- ordered Hf$_{0.5}$Ti$_{0.5}$O$_2$ (I4$_1$/a), Nb incorporated on the Hf sublattice (NbHf): DD-RSH-CAM charge-state transition level (+/0) referenced to the VBM 3.72 eV, charge-state transition level (+/0) under the CBM 2.24 eV
- Bi3ScO6 (R-3), self-trapped electron: r²SCAN polaron stabilization energy 0.30 eV, depth of the level below the bottom of the conduction band 1.66 eV, lattice deformation energy 1.36 eV
- YCuOSe (P4/nmm), Se vacancy: DD-RSH-CAM charge-state transition level (-/2-) referenced to the VBM 2.71 eV, charge-state transition level (-/2-) under the CBM 0.30 eV
- Li$_5$NbO$_5$ (C2/m), (010) slab, Li$_5$NbO$_5$-terminated, with Li$_5$NbO$_5$ beneath: r²SCAN surface energy γ 0.69 J m⁻²